InGaAlSb3 (space group Cm) by r²SCAN+SOC (remark: doubtful: it includes the strain energy of another functional's geometry) => energy of mixing from Ga2AlSb3 and In2AlSb3 in the Cm structure 5.185 meV/atom